Al$_{3}$Ag(111) (Pm-3m) (14.1 Å film) was studied in RPBE (remark: doubtful: it includes the strain energy of another functional's geometry), where its surface energy per unit area equals 0.54 J/m2. ordered Hf$_{0.5}$Zr$_{0.5}$Si(010) (Pmc2$_{1}$) (15.7 Å film) was studied in PET-OMat-S (machine-learned potential), where its surface energy per unit area equals 2.14 J/m2. The (11-20) surface of In2PAs (R3m) (8.6 Å film) was studied in PBE+D3(BJ) (remark: doubtful: it includes the strain energy of another functional's geometry), where its surface energy per unit area equals 0.69 J/m2. ilmenite-type zinc metagermanate(11-20) (R-3) (10.0 Å film) was studied in r2SCAN (remark: doubtful: it includes the strain energy of another functional's geometry), where its surface energy per unit area equals 1.40 J/m2. ordered W$_{0.5}$Mo$_{0.5}$(100) (Cmmm) (11.1 Å film) was studied in SevenNet-0 (machine-learned potential), where its surface energy per unit area equals 4.25 J/m2. Within PBE, In$_{3}$P$_{2}$As(100) (I-4m2) (4.3 Å film) is found to have a surface energy per unit area of 0.43 J/m2. The (010) surface of In3GaP4 (Cm) (8.2 Å film) was studied in MACE-MPA-0 (machine-learned potential), where its surface energy per unit area equals 0.56 J/m2. rock salt hafnium nitride(001) (Fm-3m) (11.3 Å film) was studied in SevenNet-0 (machine-learned potential), where its surface energy per unit area equals 1.14 J/m2.